First-principles data

With r2SCAN+D3(BJ)-ATM, we obtain for Si substituting for P in In3P2O8 [I-43d] (1 in 8) (remark: doubtful: the cell isn't fully relaxed) a calculated largest gap near E_F of 3.291 eV and a calculated E_gap (HOMO-LUMO) of 0.000 eV.
Calculations on the (110) surface of Zr2Ta2Rh [I4/mmm] (4.7 Å film) with vdW-DF-C09 yield a mean density of states in a window of roughly ±0.2 eV centred on E_F of 1.317 states/eV per atom.
Calculations on the neutral point defect V_Ba in BaSi (barium monosilicide) [Pnma] (Si-rich case, periodic cell with 32 atoms) with r²SCAN yield a formation energy E_f of 1.06 eV.
Calculations on the point defect Ca_La (site 1 of 2) in CoLa2Si [R3m] (1 in every 14 substituted) with r²SCAN yield a mean density of states in a window of roughly ±0.4 eV centred on E_F of 1.056 states/eV per atom.
Calculations on the (11-20) surface plane of ZrSrPI [R3m] (6.1 Å thick layer) with PBEsol yield a γ_surf of 0.68 J/m^2.
With r²SCAN, we obtain for the point defect Bi_Te in Zn3GeTe2F6 [C2] (Bi doping level: 12.5%) a net spin magnetization integrated over the cell of 1 μB and a maximum local spin moment of 0.275 μB.
Calculations on the (100) surface of Pd4AgSn [C2/m] (8.4 Å film) with r2SCAN+D3(BJ) yield a workfunction of 4.40 eV.
Calculations on a neutral Mo-on-Zr antisite in Zr2Mo3Si4 [P21/c] (36-atom cell) with PBEsol yield a mean density of states in a window of roughly ±0.4 eV centred on E_F of 0.617 states/eV per atom.
With HSE03, we obtain for Al2SiSe [I-42d] a calculated energy gap of 1.62 eV.
With HISS, we obtain for the (010) surface plane of Mo3W2Nb [Cmmm] (9.5 Å thick layer) (remark: doubtful: it includes the strain energy of another functional's geometry) a γ_surf of 4.80 J/m^2.
Calculations on HgZn3SeTe3 [Amm2] with r²SCAN yield a calculated largest gap near E_F of 0.474 eV and a calculated E_gap (HOMO-LUMO) of 0.474 eV.
With PET-MAD-S 1.6 (machine-learned potential), we obtain for SrGeF [R-3m] an incompressibility of 60 GPa.
With HSE06, we obtain for the point defect F_O (next to 1 Ti) in Ti2ZrBa3O9 [Amm2] (1 in every 18 substituted) (remark: doubtful: it includes the strain energy of another functional's geometry) an energy of substitution of 0.01 eV.
With r²SCAN, we obtain for the point defect Cd_Al (site 2 of 4) in Zr2HfAl4C6 [R3m] (1 in every 16 substituted) a mean density of states in a window of roughly ±0.4 eV centred on E_F of 0.163 states/eV per atom.
With mTASK, we obtain for the (010) surface plane of AlAuS2 [P2/c] (14.1 Å thick layer) an E_vac − E_VBM of 5.29 eV.
With HSE06, we obtain for the (001) surface plane of SrNiO3 (strontium nickelate) [Pnma] (8.0 Å thick layer) (remark: doubtful) a workfunction of 5.81 eV.